DFT results

cubic Y2O3 (space group Ia-3) | BEEF-vdW | lattice constant a 10.700 Å; vs measured: a = 10.62 Å (D5_3 (bixbyite type), diffraction)